Relaxed structures from a DFT study of SiI4 adsorbed on Si-terminated HfSi(210) (axes b < c < a)

They can include metastable forms and reference structures, such as a clean host or a free molecule. Learned potentials proposed many of the starting structures, and made any amorphous part.

A slab (Hf24I4Si25), relaxed in rev-vdW-DF2 with the first 20 atoms held:
53
Lattice="11.48 0 0 -4.7718 9.3161 0 0 0 22.5" pbc="T T F"
Si 0.788 1.233 6
Si 4.815 4.577 6
Si -1.598 5.891 6
Si 2.429 9.235 6
Hf 9.566 1.217 6.156
Hf 3.223 2.393 6.156
Hf 7.18 5.875 6.156
Hf 0.837 7.051 6.156
Hf 6.514 2.595 6.669
Hf 0.172 3.771 6.669
Hf 4.129 7.253 6.669
Hf -2.214 8.428 6.669
Si 4.923 0.411 6.825
Si 8.95 3.754 6.825
Si 2.537 5.069 6.825
Si 6.564 8.412 6.825
Si 2.329 3.303 8.543
Si 7.395 4.618 8.543
Si -0.057 7.961 8.543
Si 5.009 9.276 8.543
Hf 4.692 4.621 8.738
Hf -1.638 5.762 8.742
Hf 2.309 9.285 8.707
Hf 0.733 1.116 8.764
Hf 4.019 1.352 9.163
Hf 9.188 2.485 9.245
Hf 1.638 6.003 9.209
Hf 6.814 7.134 9.235
Si -2.304 8.426 9.333
Si 6.463 2.511 9.371
Si 0.069 3.772 9.407
Si 4.097 7.157 9.389
Si 2.577 8.001 11.103
Si 5.004 3.323 11.209
Hf 2.253 3.382 11.222
Hf 7.424 4.525 11.186
Hf -0.143 8.088 11.203
Si -2.47 6.739 11.284
Hf 5.008 9.164 11.264
Si -0.138 2.083 11.379
Hf 1.571 0.066 11.617
Hf 6.696 1.198 11.71
Hf -0.816 4.73 11.837
Hf 4.373 5.89 11.803
Si 3.896 1.289 11.864
Si 9.015 2.48 12.035
Si 1.579 5.983 11.962
Si 6.784 7.131 12.009
I 3.417 3.999 14.122
I 4.458 7.768 14.15
I 0.783 9.135 14.135
Si 1.854 6.371 14.338
I -0.793 4.941 14.664

A slab (Hf24I4Si25), relaxed in rev-vdW-DF2 with the first 20 atoms held:
53
Lattice="11.48 0 0 -4.7718 9.3161 0 0 0 22.5" pbc="T T F"
Si 0.788 1.233 6
Si 4.815 4.577 6
Si -1.598 5.891 6
Si 2.429 9.235 6
Hf 9.566 1.217 6.156
Hf 3.223 2.393 6.156
Hf 7.18 5.875 6.156
Hf 0.837 7.051 6.156
Hf 6.514 2.595 6.669
Hf 0.172 3.771 6.669
Hf 4.129 7.253 6.669
Hf -2.214 8.428 6.669
Si 4.923 0.411 6.825
Si 8.95 3.754 6.825
Si 2.537 5.069 6.825
Si 6.564 8.412 6.825
Si 2.329 3.303 8.543
Si 7.395 4.618 8.543
Si -0.057 7.961 8.543
Si 5.009 9.276 8.543
Hf 0.74 1.109 8.74
Hf 4.698 4.619 8.728
Hf 2.308 9.291 8.733
Hf -1.656 5.78 8.763
Hf 4.032 1.339 9.23
Hf 9.2 2.486 9.227
Hf 1.643 5.999 9.208
Hf 6.806 7.141 9.224
Si 4.078 7.181 9.33
Si 6.474 2.512 9.412
Si 0.075 3.787 9.362
Si -2.317 8.438 9.406
Si 2.535 7.956 11.146
Si -0.094 2.09 11.203
Si 4.927 3.322 11.226
Hf 2.258 3.375 11.173
Hf -0.147 8.027 11.183
Hf 4.976 9.15 11.229
Hf 7.355 4.532 11.251
Si -2.526 6.747 11.35
Hf 4.348 5.908 11.621
Hf 1.565 0.116 11.839
Hf 6.767 1.235 11.829
Hf -0.752 4.795 11.758
Si 9.174 2.553 11.945
Si 4.013 1.239 12.045
Si 1.661 5.913 12.023
Si 6.664 7.162 12.007
I 3.564 8.996 14.042
I 6.843 3.38 14.105
Si 9.583 2.397 14.334
I 0.926 0.875 14.529
I -0.783 4.964 14.632
